Si3N4/Si(111) interface with a nearby nitrogen vacancy, at a depth of 3.6 Å in amorphous Si3N4 from interface 2, 3-fold coordinated by Si | DFT-r2SCAN (remark: one site in one model; shallow levels aren't counted; includes a wider rearrangement of the stack; its rebonding leaves an atom further out short of a bond) | charge state stable for all Fermi levels in the Si band gap: 1 e
regular silicon-silicon bond near the interface of SiO2 with (001) silicon (structural model 2), 1.9 Å from interface 1 on the Si side | DFT-r2SCAN (remark: one site in one model; shallow levels aren't counted) | charge state stable for all Fermi levels in the Si band gap: 0.00 e
dangling bond on a Si atom back-bonded to three Si atoms, with Cl added, near the interface between Al2O3 and Si(001), 0.9 Å into the silicon from its upper (001) interface with Al2O3 (interface 1) | TASK (remark: one site in one model; shallow levels aren't counted; a lower structure may be missing; the passivant also bonds to other atoms) | charge state stable for all Fermi levels in the Si band gap: 0.00 e
Si4O5N2 on Si(001), Si dangling bond (backed by three Si, a centre of the Pb family) near the interface, 0.9 Å into the Si from interface 1 | HISS (remark: one site in one model; shallow levels aren't counted) | charge state stable for all Fermi levels in the Si band gap: 0.00 e
H_i near the interfaces of the HfO2/SiO2/Si(110) stack, 1.7 Å into the amorphous HfO2 from interface 3, the second interface of SiO2 with HfO2, bonded to 1 O at charge +1, bonded to 2 Hf at charge -1 | DFT-r2SCAN (remark: one site in one model; shallow levels aren't counted) | charge state stable for all Fermi levels in the Si band gap: 1 e
a Si dangling bond (backed by three Si) with added O near the interface of HfO2 on Si(001), 0.6 Å into the Si from interface 1, the upper (001) face of Si against HfO2 | HISS (remark: one site in one model; shallow levels aren't counted; a lower structure may be missing; the passivant also bonds to other atoms) | charge state stable for all Fermi levels in the Si band gap: -1 e
Si dangling bond (backed by two N and one O) with added F near the interface of Si2N2O on Si(001), z = 3.4 Å into amorphous Si2N2O, with z = 0 at interface 2 | DFT-r2SCAN (remark: one site in one model; shallow levels aren't counted; a lower structure may be missing) | charge state stable for all Fermi levels in the Si band gap: 0.00 e